Ba4Mg3Zn (space group P4/mmm), neutral Zn-on-Mg antisite (next to 8 Ba and 6 Mg), 32-atom cell, from the pure elements by DFT-PBEsol -> defect formation enthalpy ΔHf -0.04 eV
Zn7Al (space group I4/mmm) by DFT-HSE06 (remark: doubtful: it includes the strain energy of another functional's geometry) -> ΔHf 0.05 eV/atom